Computed values

Q: What does LAK on r2SCAN geometries give for an O atom (bonded to 2 In and 2 Zn; to 2 In and 1 Zn without the defect; 2.42 Å from the defect) at interstitial H (charge -1; as a hydroxyl; nearest metals Zn at 2.4 Å, Zn at 2.4 Å, In at 2.5 Å, Ga at 2.6 Å and In at 2.6 Å) in melt-quenched amorphous InGaZnO$_{4}$ (quench rate 270 K/ps) (remark: such values missed their lab check; a learned potential made the glass; metals trap two of the electrons, and in HSE06 such forms are almost never as stable as charge +1)?
A: The ¹⁷O NMR quadrupolar coupling parameter C_Q is 2.28 MHz.